Simulation summary

Within HISS, a near-interface oxygen interstitial in SiO2/4H-SiC(1-100) (in a-SiO2, 4.7 Å from interface 2, nearest neighbours 1 O + 1 Si (q = 0) and 2 Si (q = -2)) (remark: one site in one model; the same calculation in HSE06 missed its lab check) is found to have an E(0/-1) − EV in terms of the 4H-SiC valence band edge of 1.67 eV and an E(-1/-2) − EV in terms of the 4H-SiC valence band edge of 1.73 eV.